Computed values

compound & system & functional & remark & result \\
\hline
α-cristobalite SiO2(101) at a hydroxyl coverage of 4.9 nm⁻² (one OH per silanol Si) & reaction O-Sn(NMe2)2(OH)* + H2O → O-Sn(NMe2)(OH)2* + HNMe2 (co-reactant's ligand exchange; following O-H* + Sn(NMe2)4 → O-Sn(NMe2)3* + HNMe2 and then O-Sn(NMe2)3* + H2O → O-Sn(NMe2)2(OH)* + HNMe2; the grafted Sn is bonded to one O of the surface), 1.63 nm² cell & transition-state theory on HSE06-D3(BJ)//r²SCAN+rVV10 & r2SCAN+rVV10 missed its lab check on barriers; the products lie above the transition state & log10(k/s⁻¹) from the adsorbed state at 300 °C 8.7; log10(k/s⁻¹) from the adsorbed state at 400 °C 9.2 \\
Si(001)-(2×1) with SB steps lacking rebonded edge atoms and H passivation away from the reaction site & reaction BH2* + H* → BH* + H2(g) (elimination from an adsorbed fragment; the group's H leaves with the other site's H) at two neighbouring atoms of a step's edge (Si-BH2 and Si-H), 4.73 nm² cell & transition-state theory on rev-vdW-DF2//r²SCAN+rVV10 & not checked against measurements; a spin crossing wasn't calculated & log10 of the rate coefficient for crossing the barrier, in s⁻¹, at 400 °C -4.1; log10 of the rate coefficient for crossing the barrier, in s⁻¹, at 600 °C -0.2; log10 of the rate coefficient for crossing the barrier, in s⁻¹, at 800 °C 2.4; log10 of the rate coefficient for crossing the barrier, in s⁻¹, at 1000 °C 4.1 \\